Calculated properties

Ca2CuGa (P21/m); r2SCAN; Bader partial charge averaged over Ca sites: 1.32 e; Bader partial charge averaged over Cu sites: -1.20 e; Bader partial charge averaged over Ga sites: -1.44 e
At₂Cl₃Tl₅ (#12); r²SCAN+rVV10; Bader partial charge averaged over Tl sites: 0.64 e; Bader partial charge averaged over At sites: -0.53 e; Bader partial charge averaged over Cl sites: -0.72 e
CaLa₃O₈V (#63); r2SCAN; Bader partial charge averaged over Ca sites: 1.60 e; Bader partial charge averaged over La sites: 2.13 e; Bader partial charge averaged over V sites: 2.23 e; Bader partial charge averaged over O sites: -1.28 e
O₃Pb₂Tl₂ (#15); r2SCAN; Bader partial charge averaged over Tl sites: 0.60 e; Bader partial charge averaged over Pb sites: 1.22 e; Bader partial charge averaged over O sites: -1.21 e
Sr4Ca4Mn7FeO24 (Cm); r²SCAN+U; Bader partial charge averaged over Sr sites: 1.61 e; Bader partial charge averaged over Ca sites: 1.62 e; Bader partial charge averaged over Mn sites: 2.02 e; Bader partial charge averaged over Fe sites: 1.97 e; Bader partial charge averaged over O sites: -1.21 e
LaMgPd2P2 (P-3m1); r2SCAN; Bader partial charge averaged over La sites: 1.65 e; Bader partial charge averaged over Mg sites: 1.65 e; Bader partial charge averaged over Pd sites: -0.67 e; Bader partial charge averaged over P sites: -0.98 e
BaCuGa (#198); r2SCAN; Bader partial charge averaged over Ba sites: 1.16 e; Bader partial charge averaged over Cu sites: -0.69 e; Bader partial charge averaged over Ga sites: -0.48 e
Co₂FeNRh (#123); r2SCAN; Bader partial charge averaged over Fe sites: 0.88 e; Bader partial charge averaged over Co sites: 0.56 e; Bader partial charge averaged over Rh sites: -0.56 e; Bader partial charge averaged over N sites: -1.43 e
B₂Pb₂S₅ (#92); r2SCAN; Bader partial charge averaged over Pb sites: 1.11 e; Bader partial charge averaged over B sites: 1.64 e; Bader partial charge averaged over S sites: -1.10 e
Rh₆VZn₅ (#65); r2SCAN; Bader partial charge averaged over V sites: 1.32 e; Bader partial charge averaged over Rh sites: -0.58 e; Bader partial charge averaged over Zn sites: 0.43 e
BaCa₂IrLa (#123); r2SCAN; Bader partial charge averaged over Ba sites: 0.64 e; Bader partial charge averaged over Ca sites: 1.13 e; Bader partial charge averaged over La sites: 0.33 e; Bader partial charge averaged over Ir sites: -3.13 e
InIr₂RhSn₂Y₃ (#38); r2SCAN; Bader partial charge averaged over Y sites: 1.70 e; Bader partial charge averaged over Rh sites: -1.27 e; Bader partial charge averaged over Ir sites: -1.89 e; Bader partial charge averaged over In sites: 0.01 e; Bader partial charge averaged over Sn sites: -0.03 e